{"formula": "Al-vacancy defect near the interface of pseudomorphically strained Al0.25Ga0.75N on GaN(0001)", "case": "1.0 Å deep in Al0.25Ga0.75N, from interface 2 (N-polar (000-1) GaN against Al0.25Ga0.75N), 4-fold N coordinated", "xc": "HISS", "remark": "one site in one model; shallow levels aren't counted; the defect moves or rebonds away from this site; a broken-symmetry spin state", "stable charge state at the VBM of GaN [e]": 4, "q (EF at GaN CBM) [e]": -3}
{"formula": "interstitial O near the interface of Al2SiO5 on GaN(0001)", "case": "5.4 Å into the GaN from interface 2, the N face, (000-1), of GaN against Al2SiO5, bonded to 4 Ga at charge +2, bonded to 3 Ga at charge -2", "xc": "r²SCAN", "remark": "one site in one model; shallow levels aren't counted; includes a wider rearrangement of the stack; the defect moves or rebonds away from this site", "stable charge state at the VBM of GaN [e]": 2, "q (EF at GaN CBM) [e]": -2}
{"formula": "F on N's site with added H near the interface of Al2O3 on GaN(0001)", "case": "depth 6.2 Å in the GaN, Ga-polar (0001) face against Al2O3, interface 1", "xc": "HISS", "remark": "one site in one model; shallow levels aren't counted", "stable charge state at the VBM of GaN [e]": 3, "q (EF at GaN CBM) [e]": 1}
{"formula": "interstitial H near the interface of SiO2 on the polar faces of GaN", "case": "1.5 Å into the amorphous SiO2 from interface 1, the Ga face, (0001), of GaN against SiO2, bonded to 1 O at charge +1, bonded to 1 Ga at charge -1", "xc": "TASK", "remark": "one site in one model; shallow levels aren't counted", "stable charge state at the VBM of GaN [e]": 1, "q (EF at GaN CBM) [e]": -1}
{"formula": "interstitial H near the interface of Si3N4 on the polar faces of GaN", "case": "2.5 Å into the GaN from interface 2, the N face, (000-1), of GaN against Si3N4, bonded to 1 N at charge +1, bonded to 2 Ga at charge -1", "xc": "TASK", "remark": "one site in one model; shallow levels aren't counted", "stable charge state at the VBM of GaN [e]": 1, "q (EF at GaN CBM) [e]": -1}
{"formula": "interstitial H near the interface of pseudomorphic Al0.5Ga0.5N on GaN(0001)", "case": "6.3 Å into the Al0.5Ga0.5N from interface 1, the Ga face, (0001), of GaN against Al0.5Ga0.5N, bonded to 1 Ga + 1 N at charge +1, bonded to 2 Al + 1 Ga at charge -1", "xc": "HISS", "remark": "one site in one model; shallow levels aren't counted; its depth differs with its charge", "stable charge state at the VBM of GaN [e]": 1, "q (EF at GaN CBM) [e]": -1}